First-principles data

* the reaction CH2CHCCH2O* + O* → CHCHCCH2O* + OH* on Ru(10-11): rev-vdW-DF2 r(C···H) of the scissile bond in the transition structure 1.47 angstrom, transition-state H–O distance for the bond being formed 1.27 angstrom, magnitude of the imaginary vibrational wavenumber at the saddle point, slab kept rigid 1541 cm⁻¹, q_ads(TS), net Bader charge -1.70 e, ΔE_ZPE‡ for the forward reaction -0.13 eV